At the DFT (r2SCAN) level, orthorhombic Cu<sub>2</sub>Au<sub>3</sub>Zn<sub>4</sub> [No. 71] shows a colour CIELAB (L*) of 88, a colour CIELAB (a*) of 4, a colour CIELAB (b*) of 14 and a colour CIELAB (C*) of 14.